Computed values

According to transition-state theory on optB88-vdW//r²SCAN+rVV10, the reaction RuCpEt(CO)2 → Ru(C5H5)Et(CO)* + CO (RuCpEt(CO)2 = dicarbonyl(cyclopentadienyl)(ethyl)ruthenium) on Si(100) (2×1) reconstructed surface with every dimer atom capped by one H (at a gas pressure of 10 Pa, in a 1.18 nm² simulation cell) (remark: r2SCAN+rVV10 missed its lab check on sticking probabilities; a lower path may exist; with estimated vibrations) has a lg(k/s⁻¹) for the reaction starting from the adsorbed state, 250 °C of -7.4. At the r²SCAN level, a native Si interstitial in β-Si3N4 (P63/m) (overall spin moment 1 μB when the defect charge is -3, 0 μB when it is -4, metastable arrangement when it is -4) (remark: an unsure charge correction; this method missed its lab check) shows a (3-/4-) charge transition level above the VBM of 4.95 eV and a (3-/4-) charge transition level below the CBM of 0.04 eV. According to optB88-vdW//rev-vdW-DF2, the surface dissociation step CH2NH* + * → CH2N* + H* on Al/Rh-terminated RhAl(110) (remark: the same calculation in rev-vdW-DF2 missed its lab check) has an Ea from the adsorbed reactant of 0.88 eV and a saddle-point energy with respect to the gaseous reactant of -0.45 eV. According to HSE06 on r²SCAN+rVV10 geometries, Mg-Zr codoped zincblende AlN with 12.5% and 12.5% of the cations replaced, respectively (stress-free, Al36Mg6Zr6N48 SQS supercell, one configuration) (remark: this method missed its lab check) has a theoretical band gap Eg (counting any defect levels) of 3.21 eV. At the r²SCAN level, TiSi2 (Fddd) (C54 phase, b < a < c, (001)[110] shear, all other stress components relaxed) shows an ε⊥ (normal to the slip plane) at shear strain γ = 1.4% of 0.0 %, an ε⊥ (normal to the slip plane) at shear strain γ = 3.5% of 0.0 %, an ε⊥ (normal to the slip plane) at shear strain γ = 7% of 0.1 %, an ε⊥ (normal to the slip plane) at shear strain γ = 10.5% of 0.2 %, an ε⊥ (normal to the slip plane) at shear strain γ = 14% of 0.5 % and an ε⊥ (normal to the slip plane) at shear strain γ = 17.5% of 1.0 %. According to ωB97X-D3(BJ), gaseous RhH⁺ (doublet, cation of: rhodium monohydride) has a Rh Hirshfeld charge of 0.95 e, a H Hirshfeld charge of 0.05 e, a spin population (Hirshfeld) of the rhodium atom of 1.05 and a spin population (Hirshfeld) of the hydrogen atom of -0.06. At the PBEsol level, perovskite BaTiO3:Y,Nb (1 Y_Ti + 1 Nb_Ti per 8 f.u.) (lowest-energy configuration found, relaxed to zero stress, space group Cm) (remark: not checked against measurements) shows a softest optical mode frequency at Γ (40 atoms per cell, LO-TO splitting not included) of 80 cm^-1 and a highest zone-centre optical phonon frequency in the 40-atom cell without LO-TO splitting of 821 cm^-1. At the PBEsol level, HfO2 in the monoclinic P21/c phase with cation-site fractions of 3.12% Al and 3.12% Gd and a compensating O-site vacancy fraction of 1.56% (stress-free, Hf30AlGdO63 SQS supercell, one configuration) shows a mean static k value at fixed strain of 18.6, an ε_min^S (static, smallest principal value) of 15.8, an intermediate principal static dielectric constant at constant strain of 19.8 and a highest principal static k value at fixed strain of 20.3. At the PBE0-D3(BJ) level, the gas-phase reaction Ni(CO)3(PMe3) → Ni(CO)2(PMe3) + CO shows a Ni-C bond length to the leaving ligand in the reactant of 1.780 Å, a total WMBO to the leaving ligand of 0.67, a relaxed stretching force constant of the bond being broken of 255 N/m, a net Bader charge on the leaving group in the reactant of -0.20 e and an electronic dissociation energy to unrelaxed fragments of 187 kJ mol⁻¹. According to LDA, monolayer NbOBr2 in the NbOI2 structure (biaxial strain: -4%, starting geometry for relaxation: polar) (remark: not checked against measurements; it has no polar well) has a lattice constant along the metal-oxygen chain axis of 3.661 Å, a lattice constant along the halogen-bridged axis of 6.627 Å, a thickness t between the top and bottom planes of atoms of 4.19 Å, a metal dimerization (long minus short metal-metal distance across the halogen bridges) of 0.808 Å, a 2D stress along the metal-oxygen chain axis (positive if tensile) of -7.89 N/m and a 2D stress along the halogen-bridged axis (positive if tensile) of -2.84 N/m. According to DD-PBE0 on HSE06 geometries, a C-on-O substitution in monoclinic ZrO2 (charge +1, spin 1/2, on the O site with 3 Zr at a mean 2.09 Å, about C1 symmetry, nucleus: Zr with 6 O at 2.05 to 2.30 Å and 1 C at 2.50 Å, 2.5 Å from the atom with the most spin) (remark: this charge is never the stable one) has a ⁹¹Zr quadrupole coupling constant CQ of -31.5 MHz and a Voronoi spin population of the atom of 0.095 electrons. According to r²SCAN+rVV10, the reaction Mo(CO)6 → Mo(CO)5* + CO on (111) face of TiN with a complete fluorine adlayer in the bulk-continuation nitrogen sites (cell footprint 0.93 nm²) has an interatomic distance across the newly formed Mo–F bond in the relaxed product of 2.44 Å.